Simulation summary

monoclinic HfO₂, C_O-Fᵢ, charge 0, spin 1/2, on the O site with 3 Hf at a mean 2.08 Å, about C1 symmetry, nucleus: F with 3 Hf at 2.17 to 2.45 Å and 1 O at 2.48 Å, part of the defect, 2.53 Å from the atom with the most spin
functional: HSE06
remark: a lower, rearranged state exists
local spin population from Voronoi analysis: 0.028 electrons
s-projected spin magnetization within the atom's PAW sphere: 0.002 electrons
p-orbital spin population in the atom's PAW sphere: 0.014 electrons

atomic F adsorbed on bare IrO2(110), coverage 0.83 per nm²
functional: rev-vdW-DF2
remark: the same calculation in r2SCAN+rVV10 missed its lab check; the thin slab distorts
adsorption energy, defined as E(adsorbate/surface) − E(surface) − E(free adsorbate): -4.41 eV
adsorption energy relative to ½ F₂: -3.23 eV

a shorted capacitor of polar (Pca21) ZrO2 (001) between Zr(0001) electrodes, 8 cation planes thick, hcp Zr strained to fit the film, abrupt single-domain model, polarization counted from cubic fluorite, planes counted from the interface that the polarization points away from
functional: r2SCAN+rVV10
remark: not checked against measurements; the electrode is strained by up to 6.2%; an electrode reconstructed
out-of-plane polar displacement of cations relative to anions in cation layer 2: 0.29 angstrom
out-of-plane polar displacement of cations relative to anions in cation layer 3: 0.29 angstrom
out-of-plane polar displacement of cations relative to anions in cation layer 4: 0.29 angstrom
out-of-plane polar displacement of cations relative to anions in cation layer 5: 0.28 angstrom
out-of-plane polar displacement of cations relative to anions in cation layer 6: 0.28 angstrom
out-of-plane polar displacement of cations relative to anions in cation layer 7: 0.19 angstrom

Co(0001) with 25% of its top-layer atoms replaced by Mo
functional: r2SCAN+rVV10
remark: the added element's arrangement is assumed
E_vac − E_F: 5.06 eV